Calculated properties

Li1 Na1 O4 Sc2 (space group C2/m, #12) by PBE → mean distance from the Li site to its 2 nearest neighbours 2.320 Å
Li2 O2 Pb1 (space group C2/c, #15) by PBE → mean distance from the Li site to its 2 nearest neighbours 1.859 Å